Simulation summary

S_Se + V_Se (same atomic plane) in a free-standing 2H-WSe2 ML by r2SCAN+rVV10 (remark: not checked against measurements) → binding energy E_b (neutral pair from neutral constituents, energy cost of separating the pair) -0.01 eV
vacancy of Mo beside O on Se's site in free-standing monolayer 2H-MoSe2 by rev-vdW-DF2 (remark: not checked against measurements) → binding energy E_b (neutral pair from neutral constituents, energy cost of separating the pair) 0.41 eV